Calculated properties

Crystal, Symmetry, Case, Method, Spin-up minus spin-down electron count in the atom's Voronoi cell [electrons]
diamond cubic Si, Fd-3m, "B on Si's site next to a vacancy of Si, charge 0, spin 1/2, about Cs symmetry, nucleus: Si with 4 Si at 2.36 Å, 5.9 Å from the atom with the most spin, mean of 2 alike", PBEsol on HSE06 geometries, 0.017